{"formula": "2% biaxially compressed free-standing ML 2H-WSe2 containing one Nb_W defect", "xc": "r2SCAN+rVV10", "most stable charge with Fermi level in mid gap [e]": -1}
{"formula": "methylated a-SiO2 representing SiOCH, with surface densities of 2.8 nm⁻² for Si-CH3 and 1.4 nm⁻² for OH", "case": "Co(CO)3(NO) adsorbed, 1.45 nm² surface unit cell, gas-phase pressure of 10 Pa", "xc": "transition-state theory on optB88-vdW//r2SCAN+rVV10", "remark": "not checked against measurements; one patch of a glass that a learned potential made; the slab may have a lower form", "log10 of the equilibrium fractional coverage by the intact molecule, ignoring reactions (250 °C)": -7.6}
{"formula": "amorphous InGaZnO4 of low density (5.24 g/cm³)", "case": "Zn atom (bonded to 4 O; 3.47 Å from the defect) at an O vacancy (charge 0; the missing O was bonded to 1 Ga and 2 Zn; nearest metals Zn at 1.4 Å, Zn at 1.6 Å, Ga at 1.6 Å, Zn at 3.5 Å and Ga at 3.6 Å)", "xc": "HSE06 on r2SCAN geometries", "remark": "such values missed their lab check; a learned potential made the glass", "quadrupole coupling C_Q of ⁶⁷Zn [MHz]": -18.9}
{"formula": "thermal ALD of ruthenium films on Ru(0001) from RuOF4, with Zn(C2H5)2 as the second reactant", "case": "doses: 10 Pa for 2 s then 100 Pa for 10 s, with 5 s purges", "xc": "a mean-field microkinetic model on RPBE//rev-vdW-DF2 (worse than guessing on published processes)", "remark": "this model missed its lab check; no growth of Ru, with solid RuO2 favoured; that may be false, as this functional puts deposition too far uphill", "net Ru growth per cycle (100 °C) [atoms/nm²]": 0.00, "net Ru growth per cycle (200 °C) [atoms/nm²]": 0.00, "net Ru growth per cycle (300 °C) [atoms/nm²]": 0.00}
{"formula": "amorphous In-Ga-Zn-O (In:Ga:Zn = 4:2:3)", "case": "Zn atom (bonded to 4 O at 1.89 to 2.00 Å), sample 4, generated by quenching, no defect introduced", "xc": "r2SCAN with semicore states", "remark": "such values missed their lab check; a learned potential made the glass", "quadrupole coupling C_Q of ⁶⁷Zn [MHz]": 37.0}
{"formula": "elementary step CH3CH2OH* → CH3CH2O* + H* on Br-covered Mo(110) with 5.3 preadsorbed Br atoms per nm²", "case": "1.12 nm² surface supercell", "xc": "harmonic transition-state theory on optB88-vdW//rev-vdW-DF2", "remark": "the same calculation in rev-vdW-DF2 missed its lab check on clean surfaces' barriers; the layer rearranges into a higher form than its reference, and a lower one may exist", "log10 of the forward rate constant in s⁻¹ (200 °C)": 8.5, "log10 of the forward rate constant in s⁻¹ (300 °C)": 9.2, "log10 of the forward rate constant in s⁻¹ (400 °C)": 9.7, "log10 of the backward rate constant in s⁻¹ (300 °C, per site at unit coverages)": -0.6}
{"formula": "niobium trialuminide (Al3Nb)", "sg": "I4/mmm", "case": "Ni_{Al}, Al site (2b) in the TiAl3-type structure", "xc": "PBEsol + defect scattering theory", "remark": "not checked against measurements; only the initial slope, as a whole at.% may add far less; it's magnetic in only some functionals", "residual resistivity in the dilute limit (averaged over directions) [μΩ cm per at.%]": 193}
{"formula": "amorphous In-Ga-Zn-O (In:Ga:Zn = 5:1:3)", "case": "Zn atom (bonded to 5 O at 2.01 to 2.11 Å), sample 3, generated by quenching, no defect introduced", "xc": "DFT-r2SCAN", "remark": "such values missed their lab check; a learned potential made the glass", "quadrupole coupling C_Q of ⁶⁷Zn [MHz]": 21.0, "field-gradient asymmetry η": 0.17}
{"formula": "CoSi2", "sg": "Fm-3m", "case": "free-standing 0.71 nm thick (100) film, 5 atomic layers, both faces Si-terminated, 300 K, current along [001]", "xc": "PBEsol on rescaled r2SCAN geometries", "remark": "not checked against measurements", "ballistic conductance per width (Fermi level shifted by -0.2 eV) [G₀/nm]": 8.92, "ballistic conductance per width (Fermi level shifted by -0.1 eV) [G₀/nm]": 8.13, "ballistic conductance per width (Fermi level shifted by +0.1 eV) [G₀/nm]": 7.19, "ballistic conductance per width (Fermi level shifted by +0.2 eV) [G₀/nm]": 7.54}
{"formula": "CNH on Rh(111)", "xc": "rev-vdW-DF2", "remark": "this method missed its lab check", "formation energy (against CH4(g), NH3(g) and H2(g)) [eV]": 1.48}
{"formula": "SiBr4 adsorbed on the amorphous HfO2 surface carrying 6.7 OH per square nanometre", "case": "coverage 0.84 per nm², reacted: split into SiBr3 (on O) and Br (on Hf), 1 Br-Si bond opened", "xc": "rev-vdW-DF2//r2SCAN+rVV10", "remark": "not checked against measurements; one small patch, and a learned potential made the glass; other products may be lower", "reactive adsorption energy from the gas (negative if exothermic) [eV]": -2.06}
{"formula": "Si(110) at 1 ML H coverage (one H on every top-layer Si)", "case": "(tert-butyl)phosphine adsorbed, 1.25 nm² surface unit cell", "xc": "ωB97M-V//r2SCAN+rVV10", "remark": "not checked against measurements", "molecular adsorption energy (negative if bound) [eV]": -0.37}
{"formula": "amorphous In-Ga-Zn-O (In:Ga:Zn = 3:1:1)", "case": "Ga atom (bonded to 4 O; 3.13 Å from the defect) at interstitial H (charge +1; as a hydroxyl; nearest metals Zn at 2.4 Å, Zn at 2.4 Å, In at 2.6 Å, Zn at 2.8 Å and Zn at 2.9 Å)", "xc": "LAK on r2SCAN geometries", "remark": "such values missed their lab check; a learned potential made the glass", "quadrupole coupling C_Q of ⁷¹Ga [MHz]": 15.5}
{"formula": "dissociation of adsorbed AlCl2I into adsorbed AlClI and Cl on the Al/Rh-terminated RhAl(110) surface", "xc": "r2SCAN+rVV10//rev-vdW-DF2", "remark": "the same calculation in rev-vdW-DF2 missed its lab check; the saddle has no imaginary mode on a rigid slab", "energy of the transition state relative to the gas-phase reactant [eV]": -2.67}
{"formula": "a-Ga-Zn-O (cation ratio Ga:Zn = 5:1)", "case": "O atom (bonded to 3 Ga; 2.86 Å from the defect) at interstitial H (charge -1; as a hydroxyl; nearest metals Ga at 2.3 Å, Zn at 2.8 Å, Ga at 3.0 Å, Ga at 3.1 Å and Ga at 3.1 Å)", "xc": "HSE06 on r2SCAN geometries", "remark": "such values missed their lab check; a learned potential made the glass; metals trap two of the electrons, and in HSE06 such forms are almost never as stable as charge +1", "quadrupole coupling C_Q of ¹⁷O [MHz]": -5.40}
{"formula": "C2H6 on Si0.5Ge0.5(100) where every dimer has OH on its Si atom and H on its Ge atom, these alternating sides along the row", "case": "undissociated, 0.82 molecules/nm²", "xc": "RPBE-D3//r2SCAN+rVV10", "remark": "not checked against measurements; one random arrangement of the alloy", "adsorption energy (negative if bound) [eV]": -0.22}
{"formula": "ZrO2 (amorphous)", "case": "one Kr atom, lowest-energy interstitial site of one cell, centre 2.2 Å from the nearest pristine host atom, shortest contact with the host Kr···O 2.64 Å", "xc": "r2SCAN+rVV10", "remark": "not checked against measurements; a learned potential made the glass", "solution energy (from the free gas, negative if bound) [eV]": 1.77, "zero-point correction to the solution energy [eV]": 0.03}
{"formula": "Σ5 (310)[001] symmetric tilt grain boundary in fcc Ir", "xc": "DFT-PBEsol", "remark": "the same calculation in r2SCAN missed its lab check", "grain boundary energy [J/m²]": 1.817}
{"formula": "a-SiN:H ([H] = 20 at.%, cell composition Si44N62H26)", "case": "reaction Si-N + NH3 → Si-NH2 + H-N of one molecule with one Si-N bond, lowest value found among bonds of this type", "xc": "rev-vdW-DF2 on r2SCAN+rVV10 geometries", "remark": "barely checked against measurements; the glass is a bond-switching model; probably about 0.2 eV too low, to judge by coupled cluster on molecules; includes a lasting rearrangement of the glass", "transition-state energy (relative to the free gas and the empty glass) [eV]": 0.32}
{"formula": "aqueous-phase oxidation of SiH2(OH)-Ge(GeH3)3 (a cluster representing SiGe) at the Si-Ge bond by the HO2⁻ ion", "case": "3 more waters included explicitly, 1 mol dm⁻³ etchant, oxidation proceeds stepwise", "xc": "ωB97M-V/C-PCM//B3LYP-D4", "remark": "this method missed its lab check; the change with temperature is unreliable; ωB97M-V's barriers for Ge and SiGe are far above those from measured etch rates", "log10 of the Eyring rate per bond in s⁻¹ (80 °C, 1 mol/L of etchant)": 8.5}
{"formula": "rutile SnO2", "sg": "P42/mnm", "case": "N on O's site next to a vacancy of O, in its lowest form at each charge", "xc": "DD-r2SCAN", "remark": "the supercell may bias an open shell's anisotropy; not checked against measurements", "slope of the formation energy with tensile biaxial strain in the (001) plane (charge +2, Fermi level at the valence band top) [meV/%]": -2, "slope of the formation energy with tensile strain under uniaxial stress along [100] (charge +2, Fermi level at the valence band top) [meV/%]": 0}
{"formula": "w-Al0.67Sc0.33N:La with La at 16.7% of cation sites", "case": "(0001) film, εxx = εyy = -1%, single SQS cell (Al24Sc16La8N48)", "xc": "DFT-PBEsol", "remark": "the same calculation in r2SCAN+rVV10 missed its lab check", "electromechanical coupling kt² [%]": 12.5}
{"formula": "bare W(110)", "case": "trimethylaluminium adsorbed on a full inhibitor layer of acetic acid (bound by AcOH → C2H3O2* + ½ H2; 7.4 per nm²), less one molecule per cell,, 1.48 nm² cell, gas at 10 Pa", "xc": "transition-state theory on optB88-vdW//r2SCAN+rVV10", "remark": "not checked against measurements; a better pose may have been missed; the inhibitors move aside, over an unknown barrier; with estimated vibrations", "log10 of the equilibrium fractional coverage by the intact molecule, ignoring reactions (250 °C)": -13.3}
{"formula": "wurtzite AlN with Zn on 16.7% of the cation sites and Hf on 16.7% of the cation sites", "case": "stress-free, one quasi-random Al32Zn8Hf8N48 cell, lowest unconstrained path found for polarization reversal in 48 formula units", "xc": "r2SCAN+rVV10", "remark": "not checked against measurements", "switching barrier [meV per formula unit]": 73.7}
{"formula": "a-In-Ga-O (cation ratio In:Ga = 3:1)", "case": "O atom (bonded to 3 In and 1 Ga; to 2 In and 1 Ga without the defect; 3.59 Å from the defect) at interstitial H (charge +1; as a hydroxyl; nearest metals Ga at 2.3 Å, In at 2.6 Å, In at 2.8 Å, In at 3.0 Å and In at 3.0 Å)", "xc": "HSE06 on r2SCAN geometries", "remark": "such values missed their lab check; a learned potential made the glass; the sign means little, as η is near 1", "quadrupole coupling C_Q of ¹⁷O [MHz]": 2.66}
{"formula": "OH-terminated 4H-SiC(0001) (one OH per surface Si atom)", "case": "F atom (bonded to Hf) of intact adsorbed HfF4, coverage = 1.02/nm2", "xc": "r2SCAN on r2SCAN+rVV10 geometries", "remark": "an idealized termination", "Bader charge of F (ground state) [e]": -0.66, "Bader charge of F (with the core hole, counting its charge) [e]": 0.06, "adsorbate's gain of Bader electrons with the core hole (which overstates the charge transfer)": 0.15}
{"formula": "Zn2SiO4 (amorphous)", "case": "reaction Zn-O + H2O → Zn-OH + H-O of one molecule with one Zn-O bond, at one 2.09 Å bond picked for a low product, with the attacked Zn bonded to 4 O, and the leaving O to 1 Si and 2 Zn at angles of 97° and 137° to the bond", "xc": "r2SCAN on r2SCAN+rVV10 geometries", "remark": "not checked against measurements; a learned potential made the glass; the search is unsure in glasses with a metal", "energy of the molecule beside the bond before it reacts (relative to the free gas and the empty glass) [eV]": -0.86}
{"formula": "wurtzite aluminum nitride", "case": "O_{N}-H_{i} complex, charge state 0, Cs symmetry", "xc": "HSE06 at r2SCAN's lattice", "mean distance from H to 2 Al neighbours (for the defect's H) [Å]": 1.693, "mean distance from O to 2 Al neighbours (for the defect's O) [Å]": 1.873}
{"formula": "gaseous SiF3(O2CH)⁺", "case": "doublet, cation of: trifluoro(formato)silane", "xc": "ωB97X-D3(BJ)", "Hirshfeld charge on the Si atom [e]": 0.79, "least positive Hirshfeld charge on one F atom [e]": -0.13, "most positive Hirshfeld charge on one F atom [e]": -0.12, "Hirshfeld charge on the formato ligand [e]": 0.58, "Hirshfeld spin population on the Si atom": 0.01, "lowest Hirshfeld spin population on one F atom": 0.00}
{"formula": "amorphous Ga2O3", "case": "Ga atom (bonded to 5 O at 1.85 to 2.12 Å), defect-free, quenched sample 1", "xc": "DFT-r2SCAN", "remark": "such values missed their lab check; a learned potential made the glass", "quadrupole coupling C_Q of ⁷¹Ga [MHz]": -21.7, "field-gradient asymmetry η": 0.49}
{"formula": "antiferrodistortive STO", "case": "Cu_{Ti}, charge -2, spin 1/2, about C1 symmetry, nucleus: O with 1 Ti at 1.81 Å, 1 Cu at 2.10 Å and 4 Sr at 2.59 to 2.87 Å, 2.1 Å from the atom with the most spin, mean of 2 alike", "xc": "r2SCAN on HSE06 geometries", "remark": "some of the distortion may be the host's own", "quadrupole coupling eQVzz/h of ¹⁷O [MHz]": -0.55, "net spin on the atom (in its Voronoi cell) [electrons]": 0.015}
{"formula": "a single Ir adatom on Cu(100) under 1.5% of biaxial compression", "xc": "transition-state theory on r2SCAN+rVV10", "remark": "not checked against measurements; the prefactor is assumed, and may be tenfold off", "rate per path of exchange with a surface atom (25 °C) [s⁻¹]": 0.0036, "rate per path of exchange with a surface atom (100 °C) [s⁻¹]": 3.6, "rate per path of exchange with a surface atom (250 °C) [s⁻¹]": 9400, "rate per path of exchange with a surface atom (400 °C) [s⁻¹]": 740000}